Simulation summary

crystal, case, theory, remark, shortest Nb-Al bond length between adsorbate and surface [Å], shortest Cl-Ru bond length between adsorbate and surface [Å], largest change in Nb-Cl bond length on adsorption [Å]
NbCl₅ adsorbed at the bare (110) facet of RuAl, "coverage 1.00 per nm², intact", r2SCAN+rVV10, "at best metastable, as a reacted form is lower in r2SCAN+rVV10", 2.62, 2.39, 0.171